Within GGA-PBEsol, LiAuC2 (space group No. 187) is found to have a shear modulus (VRH average) of 25.90 GPa, an E_VRH of 67.39 GPa, an elastic modulus C11 of 32.81 GPa, an elastic modulus C12 of 22.25 GPa, an elastic modulus C13 of 4.87 GPa and an elastic modulus C33 of 644.6 GPa.
The (1 0 0) face of RhCo2 (space group No. 129) (3.9 Å slab) was studied in r²SCAN, where its density of electronic states g(E) within roughly 0.2 eV on either side of the Fermi level equals 1.026 states/eV per atom, its spin polarization near the Fermi level equals -45.87 % and its maximum site-projected spin moment equals 2.110 μB.
A neutral Sc vacancy in InScO3 (space group R3m) (35-atom cell) was studied in LDA, where its calculated largest eigenvalue gap in the neighborhood of the Fermi level equals 1.582 eV and its calculated electronic gap between occupied and empty levels equals 0.000 eV.
S substituting for O (next to 1 Nb) in Li2TaNbO6 (space group Pmm2) (1 in 18) was studied in rev-vdW-DF2 (remark: doubtful: it includes the strain energy of another functional's geometry), where its substitution energy E_sub equals 3.17 eV.
Zn substituting for Ga in VRh3Ga2 (space group P4/mmm) (1 in 8) was studied in HSEsol, where its density of electronic states g(E) within roughly 0.4 eV on either side of the Fermi level equals 0.384 states/eV per atom.
The (1 0 0) face of SrTaIr2Al (space group No. 119) (8.4 Å slab) was studied in mTASK, where its electron work function equals 3.04 eV.
Sc2In2TeSe3 (space group No. 160) was studied in MACE-MPA-0 (machine-learned potential), where its Debye temperature from elastic wave velocities equals 198.8 K.
The (11-20) surface of Sr2NiCuP2 (space group P-6m2) (7.9 Å film) was studied in r²SCAN, where its surface energy γ equals 1.07 J/m^2.
Within HSE06+D3, a sheet of Ga2SnI6 (space group R3) (1 layer) is found to have an EA of 3.39 eV.
Within r2SCAN+rVV10, a neutral Al-on-P antisite (AlP) (site 5 of 6) in In6AlP6Sb (space group No. 160) (42-atom host supercell, chemical potentials taken from the elemental phases) (remark: doubtful: it includes the strain energy of another functional's geometry) is found to have a formation energy of 2.68 eV.
A slab model of the (100) surface of ZrCo2P2 (~7 Å thick, indexed on the ordered crystal's axes, outermost Co replaced by Mn) was studied in PBEsol+DMFT, where its largest persistent d-electron local moment in the paramagnet equals 2.224 μB and its largest instantaneous d-electron local moment equals 2.756 μB.
PdNi3 (space group No. 166) was studied in PET-OMat-S (machine-learned potential), where its mean atomic volume equals 12.1 Å3/atom.
The (110) surface of Zr2Ag3 (space group I4/mmm) (9.5 Å film) was studied in HSE, where its density of electronic states g(E) within roughly 0.2 eV on either side of the Fermi level equals 0.563 states/eV per atom.
A neutral Ta-on-Ru antisite (TaRu) (next to 2 Ta and 6 Ti) in Ti5TaRu6 (space group No. 71) (24-atom host supercell, chemical potentials taken from the elemental phases) was studied in TM (remark: doubtful: it includes the strain energy of another functional's geometry), where its formation energy equals 1.55 eV.
The (110) surface of In2GaAlS6 (space group C2/c) (8.3 Å film) was studied in GGA-PBEsol, where its EA equals 4.52 eV.
Hf2Zr6ON (space group No. 225) was studied in GGA-PBEsol, where its formation energy from the elements equals -1.01 eV/atom.